{"compound": "Ba2Ag3SnSb4", "space_group": "P-4m2", "method": "r2SCAN+rVV10", "C_abs/V of a small sphere in water (400–700 nm) [μm²/μm³]": 15, "C_abs/V of a small sphere in water (700–1350 nm) [μm²/μm³]": 7.0}
{"compound": "La3Ni2Sn7", "space_group": "Cmmm", "method": "r2SCAN", "C_abs/V of a small sphere in water (400–700 nm) [μm²/μm³]": 15, "C_abs/V of a small sphere in water (700–1350 nm) [μm²/μm³]": 4.8}
{"compound": "Ni3RhSi2", "space_group": "Pmc21", "method": "r2SCAN", "C_abs/V of a small sphere in water (400–700 nm) [μm²/μm³]": 14, "C_abs/V of a small sphere in water (700–1350 nm) [μm²/μm³]": 4.5}
{"compound": "Zr4IrPd", "space_group": "Cmmm", "method": "r2SCAN", "C_abs/V of a small sphere in water (400–700 nm) [μm²/μm³]": 14, "C_abs/V of a small sphere in water (700–1350 nm) [μm²/μm³]": 4.0}